## the reaction MoOCl3* → MoOCl2* + Cl* on Mo(110) precovered with 10.7 H per nm², 1.12 nm² cell
rev-vdW-DF2 results
remark: this method missed its lab check on clean surfaces' barriers; the barrier may be too low, as DFT didn't follow the whole path
energy of the transition state relative to the gas-phase reactant: -4.08 eV
energy of the transition state less that on the clean surface, both relative to the gas: 1.08 eV

## single Hf adatom at a square-microfacet (A-type) step on the Al(111) surface
DFT (PBEsol) results
remark: the adatom is metastable, as it's lower once it enters or rearranges the surface
energy at the step's foot relative to the terrace: -1.235 eV

## rhombohedral AlLaO3 (space group R-3c, No. 167), Si atom occupying an Al lattice site complexed with a H interstitial, charge 0, atom: Si with 6 O at 1.72 to 1.84 Å, part of the defect
PBEsol ΔSCF on r2SCAN geometries results
remark: such values missed their lab check; the frozen core may make Si's shifts 10 to 20% too large
core-level Si 2p binding-energy shift (relative to Si on Al's site at charge +1): -0.33 eV

## clean Y2O3(111) (bixbyite, space group Ia-3), O atom (in C5HF6O2; bonded to C, and to Y of the surface) of reacted hexafluoroacetylacetone (enol) (split into C5HF6O2 (on Y) and H (on O)), coverage = 0.52/nm2
PBEsol ΔSCF on r2SCAN+rVV10 geometries results
remark: its lab check passed, but had no case like this; other products may be lower; less sure, as electrons probably drifted into a level that the hole pulls down
core-level O 1s binding energy (from the vacuum level of the adsorbate-free surface, calibrated to one measured line): 537.31 eV
core-level O 1s binding-energy shift (relative to the substrate's own line): 3.27 eV

## amorphous InGaO_x (In/Ga = 3/1), O atom (bonded to 3 In; 2.39 Å from the defect) at an O vacancy holding one H (charge +1; as H on metal; the missing O was bonded to 3 In and 1 Ga; nearest metals Ga at 2.0 Å, In at 2.1 Å, In at 2.2 Å, In at 2.4 Å and In at 3.6 Å)
DFT (r2SCAN) results
remark: not checked against measurements; a learned potential made the glass; without the cell's charged background, about 0.2 eV higher per unit of positive charge; with the core hole its sign may differ
initial-state O 1s binding-energy shift (relative to its element's mean in the defect-free film): -0.06 eV
initial-state O 1s binding-energy shift (relative to the same atom without the defect): 0.33 eV

## amorphous In-Ga oxide (In:Ga = 1:5), O atom (neighbours Ga at 1.88 Å (which has 4 O), Ga at 1.98 Å (6 O), Ga at 2.00 Å (5 O), Ga at 2.30 Å (5 O)), defect-free, quenched sample 1, 1 eV broadening, energy scale calibrated to ZnO's measured peak
LAK with a full core hole on r2SCAN geometries results
remark: not checked against measurements; a learned potential made the glass
peak cross-section of the O K-edge absorption (1st of 3 peaks): 1.51 Mb
peak cross-section of the O K-edge absorption (2nd of 3 peaks): 0.91 Mb
peak cross-section of the O K-edge absorption (3rd of 3 peaks): 0.62 Mb

## bare Cu(100), Si atom (in SiH2; bonded to 2 H, and to 4 Cu of the surface) of reacted SiH2I2 (split into SiH2 (on Cu) and 2 × I (on Cu)), coverage 0.99 per nm²
r2SCAN+rVV10 results
remark: other products may be lower
shortest bond length Si-H: 1.49 Å
longest bond length Si-H: 1.64 Å
shortest bond length Si-Cu (to the surface): 2.32 Å
longest bond length Si-Cu (to the surface): 2.34 Å
height above the adsorbate-free surface's top heavy atom: 1.5 Å

## monolayer AgAlP2S6 in the CuInP2S6 structure, upward-pointing dipole, relaxed from a polar starting structure
DFT (PBEsol) results
remark: not checked against measurements; it has no polar well
valence band maximum relative to the vacuum above: -5.773 eV
conduction band minimum relative to the vacuum above: -3.738 eV

## (100)-oriented silicon with 13.5 × 10¹⁴ fluorine atoms/cm² added to its bare p(2×2) asymmetric-dimer surface, one impact of a neutral 15 eV Ar atom, target at 0 K, bombarded at normal incidence, line of incidence 0.72 Å from F (1.0 Å above the surface) and 1.81 Å from Si (0.2 Å deep), depth zero at the highest host atom, negative on the vacuum side
r2SCAN molecular dynamics results
remark: one trajectory, not a mean
depth of the projectile (at 80.7 fs): -1.30 Å
depth of the projectile (at 113.7 fs): -1.54 Å
depth of the projectile (at 146.6 fs): -1.92 Å
depth of the projectile (at 206.5 fs): -2.71 Å
depth of the projectile (at 236.5 fs): -3.12 Å

## the reaction H2* → 2 H* on Al/Co-terminated CoAl(110) precovered with 7.7 CH3 per nm², 0.91 nm² cell
harmonic transition-state theory on r2SCAN+rVV10//rev-vdW-DF2 results
remark: the same calculation in rev-vdW-DF2 missed its lab check on clean surfaces' barriers; it may split as it lands; the slab's lower magnetic state isn't used
log10 of the forward rate constant in s⁻¹ (200 °C): -1.3
log10 of the forward rate constant in s⁻¹ (300 °C): 0.7
log10 of the forward rate constant in s⁻¹ (400 °C): 2.0

## zinc-blende GaAs (space group F-43m), Be on Ga's site next to a vacancy of Ga, net spin 2 μB at charge -2 and 1 μB at charge -3
DD-r2SCAN + one-dimensional multiphonon theory with HSE06 coupling results
remark: the pair isn't bound at some charges; from an extrapolated curve; other routes probably dominate; such values missed their lab check badly, and real capture can be far faster
direct multiphonon capture cross-section at 300 K (electron capture at charge -2): 2.1e-20 cm²
direct multiphonon capture cross-section at 300 K (hole capture at charge -3): 5e-22 cm²

## Al on In's site with added F near the interface of amorphous HfO2 on amorphous In2O3, 6.7 Å into the amorphous In2O3 from interface 1
HISS results
remark: one site in one model; includes a wider rearrangement of the stack; involves a charge at which the stack's own anions bond to each other; the same calculation in HSE06 missed its lab check
transition level above valence band of amorphous In2O3 (+2/+1): 1.66 eV

## Ti-O bond-breaking reaction in wet etching of Ti silicate by aqueous HF (cluster model Ti(OSiH3)2(OH)-OSiH3), 3 added explicit waters, c(etchant) = 1 mol/L, via initial addition of the new group to the metal
ωB97M-V/SMD//B3LYP-D4 results
remark: this method missed its lab check; the metal has fewer neighbors than in many solids, so may react far more easily than its film; the metal may hold too few waters; ωB97M-V's barriers on metals are below measured ones; forms with a further bridge, which can be much lower, were left out
Gibbs energy barrier at 25 °C (largest rise from the reactants or any minimum reached first): 51.7 kJ/mol
log10 of the Eyring rate per bond in s⁻¹ (25 °C, 1 mol/L of etchant): 3.7

## one H atom on substrate-free graphene with a hexagonal six-vacancy cluster and O_C substitutions at its 6 rim sites, at its landing site
r2SCAN+rVV10 results
distance from the sheet's mid-plane: 1.39 Å
Bader charge of H: 0.07 e
magnetic moment in the PAW sphere of H: 0.02 μB
shortest distance from the guest H to the sheet's C: 1.11 Å
largest displacement of an atom of the sheet: 0.42 Å
net spin moment: 1 μB

## HF attack with H3O⁺ on the Ge-Ge bond of GeH(GeH3)(OH)-GeH3 in aqueous solution (germanium cluster model), 3 more waters included explicitly, 1 mol dm⁻³ etchant with its components already associated, proceeds associatively
B3LYP-D4/C-PCM results
remark: this method missed its lab check; ωB97M-V's barriers for Ge and SiGe are far above those from measured etch rates
Gibbs energy rise at 25 °C (between the two points that set ωB97M-V's barrier): 149.8 kJ/mol

## Ge (space group Fd-3m), interstitial Ti at the 90° Shockley partial, Burgers vector 1/6⟨112⟩, line along ⟨110⟩, glide plane (111), core structure: glide set, with the double-period reconstruction, one defect per 16.1 Å of line
HSE06 on r2SCAN geometries results
remark: the same calculation in r2SCAN missed its lab check in Si; an electronic state is unsure
binding energy to the dislocation (positive if they attract, Fermi level 0.04 eV above the valence band): 0.35 eV
binding energy to the dislocation (positive if they attract, Fermi level 0.61 eV above the valence band): 0.99 eV

## a single W adatom on Rh(110)
transition-state theory on RPBE with PBEsol's prefactor results
remark: the same calculation in r2SCAN+rVV10 missed its lab check on barriers; the adatom is metastable, as it's lower once it enters or rearranges the surface
rate per path of hopping in the second easiest direction (25 °C): 3.9e-24 s⁻¹
rate per path of hopping in the second easiest direction (100 °C): 5.6e-17 s⁻¹
rate per path of hopping in the second easiest direction (250 °C): 8e-09 s⁻¹
rate per path of hopping in the second easiest direction (400 °C): 0.00026 s⁻¹

## adsorbate-free AlN(10-10), etch step *AlCl2 + Cl2(g) → *AlCl2-Cl + Cl (on 1 Al and 1 N), where Cl is shared with Al (Cl2 splitting its Cl-Cl bond; once the site has reacted with 2 Cl2), 0.93 nm² slab cell
RPBE//r2SCAN+rVV10 results
remark: not checked against measurements; a barrierless path may exist; a higher saddle may lie on the way; a lower path may exist; the saddle covers only a later part of the step
activation barrier (from the start of the path): 0.12 eV
transition-state energy (relative to the separated reactants): -2.13 eV

## Ca_Mo in free-standing monolayer 2H-MoS2
dielectric-dependent range-separated hybrid r2SCAN results
remark: such values missed their lab check
transition level above valence band (+1/0): 0.34 eV
transition level below conduction band (+1/0): 2.42 eV
transition level relative to the vacuum level (+1/0): -6.32 eV
transition level above valence band (0/-1): 1.34 eV
transition level below conduction band (0/-1): 1.41 eV
transition level relative to the vacuum level (0/-1): -5.32 eV

## luzonite Ga0.75Al0.25As, Ti interstitial, alloy with an ordered atomic arrangement
DD-RSH-CAM results
distance from the Ti atom to its nearest neighbour, Ga (charge +2): 2.68 Å
distance from the Ti atom to its nearest neighbour, Ga (charge +1): 2.63 Å

## 4H-CSi (space group P63mc, No. 186), B atom occupying a C lattice site complexed with antisite Si on the C sublattice, 4H polytype, charge 0, spin 1/2, on the quasi-cubic site of C and the quasi-cubic site of C, about C1 symmetry, nucleus: Si with 3 C at 1.88 to 1.89 Å and 1 B at 1.98 Å, 1.98 Å from the atom with the most spin
hybrid DFT (HSE06) results
remark: the isotropic part lacks core polarization
isotropic ²⁹Si hyperfine coupling a: -78.5 MHz
axial ²⁹Si hyperfine coupling b (A∥ = a + 2b): -15.9 MHz

## InGaZnO4 in a low-density amorphous state at 4.75 g/cm³, O atom (bonded to 2 In and 2 Ga; to 2 In and 1 Ga without the defect; 3.20 Å from the defect) at two interstitial H from a split H2 (charge 0; as one H on metal and a hydroxyl; the metals nearest to either H are In at 1.7 Å, Zn at 2.4 Å, Zn at 2.4 Å, In at 2.8 Å and Zn at 3.4 Å)
DFT (r2SCAN) results
remark: not checked against measurements; a learned potential made the glass; the structure isn't a minimum in HSE06; with the core hole its sign may differ
initial-state O 1s binding-energy shift (relative to its element's mean in the defect-free film): 0.19 eV
initial-state O 1s binding-energy shift (relative to the same atom without the defect): 0.16 eV

## GaN, As atom occupying a N lattice site complexed with a vacant N site, total magnetic moment 1 μB for q = 0 and 0 μB for q = -1
hybrid DFT (HSE06) results
remark: such values missed their lab check
emission width at 0 K (hole capture at charge -1): 0.39 eV

## cubic ordered Mg0.125Zn0.875Se (space group F-43m, No. 216), As interstitial, alloy with an ordered atomic arrangement
G0W0@r2SCAN + r2SCAN relaxation energies results
remark: a lower state may be missing; the guest may have taken a host atom's site; an unsure finite-size correction; the host's gap may be too narrow; not converged with the cell's size; not checked against measurements
transition level above valence band (+3/+1): 0.61 eV

## dissociation of Ru(CO)5* into Ru(CO)4* and CO* on the Ru(0001) surface precovered with CO at 7.5 nm⁻², slab cell with a surface area of 1.59 nm²
harmonic transition-state theory on r2SCAN+rVV10//rev-vdW-DF2 results
remark: the same calculation in rev-vdW-DF2 missed its lab check on clean surfaces' barriers; a ligand is bound by another atom than usual; an adsorbed state may be short-lived; the saddle has no imaginary mode on a rigid slab; may be too fast, as any rise to the separated fragments isn't counted
log10 of the forward rate constant in s⁻¹ (200 °C): 6.8
log10 of the forward rate constant in s⁻¹ (300 °C): 8.0
log10 of the forward rate constant in s⁻¹ (400 °C): 8.9

## WCl5 on clean monoclinic HfO2(001), not dissociated, surface concentration 0.95E14 cm-2
r2SCAN+rVV10 results
remark: not checked against measurements; the surface is metastable, as it has a lower form; at best metastable, as a reacted form is lower in r2SCAN+rVV10
adsorption energy (negative if bound): -3.91 eV

## amorphous InGaO_x (In/Ga = 2/1), O atom (of a hydroxyl; neighbours In at 2.18 Å (which has 4 O), In at 2.23 Å (6 O), In at 2.32 Å (7 O); H at 0.980 Å; 0.98 Å from the defect) at interstitial H (charge -1; as a hydroxyl; nearest metals In at 2.6 Å, In at 2.8 Å, In at 2.8 Å, In at 2.8 Å and Ga at 2.8 Å)
HSE06 ΔSCF on r2SCAN geometries results
remark: a learned potential made the glass; metals trap two of the electrons, and in HSE06 such forms are almost never as stable as charge +1; includes a lasting rearrangement of the glass; without the cell's charged background, about 0.2 eV higher per unit of positive charge
core-level O 1s binding-energy shift (relative to its element's mean in the defect-free film): 0.62 eV

## hydroxylated wz-ZnO(0001) (5.6 μ-OH nm⁻²), C atom (in C2H6Al; bonded to 3 H and Al; C-Al 1.96 Å) of reacted AlMe3 (split into C2H6Al (on O) and CH3 (on Zn)), coverage = 0.92/nm2
r2SCAN on r2SCAN+rVV10 geometries results
remark: the slab has an unscreened polarization field; other products may be lower
Bader charge of C (ground state): -0.68 e
Bader charge of C (with the core hole, counting its charge): -1.34 e
adsorbate's gain of Bader electrons with the core hole (which overstates the charge transfer): 0.15

## zinc- and titanium-codoped wurtzite AlN, with 8.33% and 8.33% of cation sites occupied, respectively, (0001) epitaxial film, +3% biaxial strain, alloy modeled by one Al40Zn4Ti4N48 SQS, polarization reversal of 48 formula units along the lowest path found without constraints
HSE06 on r2SCAN+rVV10 geometries results
remark: not checked against measurements
switching barrier: 66.0 meV per formula unit

## [Co(C6H18N4)(H2O)2]²⁺ in aqueous solution, octahedral, quartet, ligand bound by 4 amine N; ligand, in any protonation state: triethylenetetramine
B3LYP-D4/C-PCM with no outer waters results
O-H bond length of the most positive H: 0.970 Å
zero-point energy: 828.9 kJ/mol
coordination number of Co: 6

## cubic Nb (space group Im-3m, No. 229), Ta_Nb + O_i defect complex, separated by 5.07 Å, 1 host atom adjacent to both, 6 Nb around O, 108-site supercell
DFT (r2SCAN) results
shortest O-Nb distance: 2.05 Å

## cubic RuSi (space group Pm-3m, No. 221), Be diffusing by the vacancy mechanism, on the Si sublattice, in a pair with one Si vacancy
optB86b-vdW on r2SCAN geometries results
remark: the same calculation in r2SCAN missed its lab check; may not be converged with the cell's size
activation energy of diffusion at a fixed vacancy concentration: 2.11 eV